{"formula": "aqueous Hf–N bond cleavage by H₂O₂ (O–O bond intact) in the Hf(OH)₃-NH₂ cluster model of an oxidized hafnium nitride surface", "case": "3 further explicit waters, etchant at 1 mol/L, a path on which the metal first binds the new group", "xc": "ωB97M-V/SMD//B3LYP-D4", "remark": "this method missed its lab check; includes the metal's uptake of water; the metal may hold too few waters", "ΔG of INT3 vs. separated reactants (bond intact, new ligand other than H2O on the metal, 25 °C) [kJ/mol]": -130.0, "Gibbs free energy change at 25 °C on going from the separated reactants to transition state 4 (breaking of the Hf-N bond) [kJ/mol]": -79.0, "Gibbs free energy of the product complex relative to the separated reactants at 25 °C [kJ/mol]": -111.5}
{"formula": "Si(NH₂)₂(OH)-NHSiH₃ + H₃PO₄ reaction in water (Si–N bond breaking, silicon nitride cluster model)", "case": "3 further explicit waters, etchant at 1 mol/L, associative path", "xc": "DLPNO-CCSD(T)/CBS//B3LYP-D4 plus ωB97M-V/SMD solvation", "remark": "this method missed its lab check", "Int3 adduct free energy vs. free reactants (25 °C) [kJ/mol]": -31.6, "ΔG‡ of TS4 measured from the separated reactants at 25 °C (step with 3 H transfers) [kJ/mol]": 11.4, "G(INT4, adduct) − G(separated reactants) at 25 °C [kJ/mol]": -44.2, "Gibbs free energy of the fifth transition state (Si–N bond cleavage) relative to the separated reactants at 25 °C [kJ/mol]": -13.0}
{"formula": "OH⁻-mediated Si–O bond scission in aqueous SiF₃-OGa(OH)₂(H₂O) (a molecular model of gallium silicate)", "case": "3 further explicit waters, etchant at 1 mol/L, associative path", "xc": "LC-ωPBE-D3(BJ)/SMD//B3LYP-D4", "remark": "this method missed its lab check; includes the metal's uptake of water; the metal may hold too few waters; forms with a further bridge, which can be much lower, were left out", "Int3 adduct free energy vs. free reactants (25 °C) [kJ/mol]": -66.9, "Gibbs free energy of the product complex relative to the separated reactants at 25 °C [kJ/mol]": -67.3}
{"formula": "H₃O⁺-promoted hydrolysis of the Si–N bond of the Si3N4 model cluster SiF₃-NHSi(OH)₃ in water", "case": "3 further explicit waters, etchant at 1 mol/L, associative path", "xc": "PBE0-D3(BJ)/SMD//B3LYP-D4", "remark": "this method missed its lab check", "Int3 adduct free energy vs. free reactants (25 °C) [kJ/mol]": 6.1, "Gibbs free energy change at 25 °C on going from the separated reactants to transition state 4 (breaking of the Si-N bond) [kJ/mol]": 24.2, "Gibbs free energy of the product complex relative to the separated reactants at 25 °C [kJ/mol]": -28.9}
{"formula": "the aqueous cleavage of the Si-N bond of Si(NH2)2F-NHSiH3 (a cluster model of silicon nitride) by H3PO4", "case": "6 further explicit waters, etchant at 1 mol/L, associative path", "xc": "ωB97M-V/SMD//B3LYP-D4", "remark": "this method missed its lab check", "Int3 adduct free energy vs. free reactants (25 °C) [kJ/mol]": -43.9, "ΔG(TS4) vs. separated reactants (H transfer, 25 °C) [kJ/mol]": -41.6, "G(INT4, adduct) − G(separated reactants) at 25 °C [kJ/mol]": -56.3, "ΔG of the fifth intermediate (adduct) vs. separated reactants at 25 °C [kJ/mol]": -94.6, "free energy of the sixth transition state (Si-N bond breaking) relative to the isolated reactants at 25 °C [kJ/mol]": -63.8, "Gibbs free energy of the product complex relative to the separated reactants at 25 °C [kJ/mol]": -84.6}
{"formula": "aqueous etching reaction in which HF acts with H₃PO₄ to split the Si–N bond of Si(NHSiH₃)(NH₂)₂-NHSiH₃ (a model cluster for Si3N4)", "case": "3 further explicit waters, etchant at 1 mol/L, its parts already together, associative path", "xc": "r2SCAN-D4/SMD//B3LYP-D4", "remark": "this method missed its lab check", "Int3 adduct free energy vs. free reactants (25 °C) [kJ/mol]": -91.4, "Gibbs free energy change at 25 °C on going from the separated reactants to transition state 4 (breaking of the Si-N bond) [kJ/mol]": -71.6, "Gibbs free energy of the product complex relative to the separated reactants at 25 °C [kJ/mol]": -117.0}